Simulation summary

compound	theory	remark	log10 of the upper limit to the high-pressure-limit rate constant (s⁻¹) at 200 °C	log10 of the upper limit to the high-pressure-limit rate constant (s⁻¹) at 300 °C	log10 of the upper limit to the high-pressure-limit rate constant (s⁻¹) at 400 °C
gas-phase reaction V(NEt2)4 → V(NEt2)3 + NEt2	a collision-limit estimate on ωB97M(2)//PBE0-D3(BJ)	not checked against measurements	-13.1	-7.2	-3.0